First-principles data

When one H2 molecule in amorphous SiO2 (at one cell's lowest site, centred 3.03 Å from the nearest atom of the undisturbed glass, closest contact H to O 2.74 Å, at rest) is calculated with r²SCAN+rVV10 (remark: a learned potential made the glass), the sum of the net Bader charges of the molecule's atoms is 0.00 e, the separation of the bonded atoms in the molecule is 0.746 Å, the largest shift in position of a host atom is 0.02 Å and the glass-network distortion energy ΔE_dist is 0.00 eV. When one NO molecule in amorphous Si₄O₅N₂ network (energetically preferred site in one glass model, centered 2.79 Å from the nearest atom of the unperturbed network, closest approach N–O at 2.72 Å, guest at rest) is calculated with r²SCAN+rVV10 (remark: a learned potential made the glass; the search can miss sites where the gas takes an electron or reacts; a structure isn't fully relaxed), the sum of the net Bader charges of the molecule's atoms is -0.03 e, the on-molecule spin as a fraction of the free-molecule spin (S/S_free) is 0.99, the separation of the bonded atoms in the molecule is 1.168 Å, the largest shift in position of a host atom is 0.06 Å and the glass-network distortion energy ΔE_dist is 0.02 eV.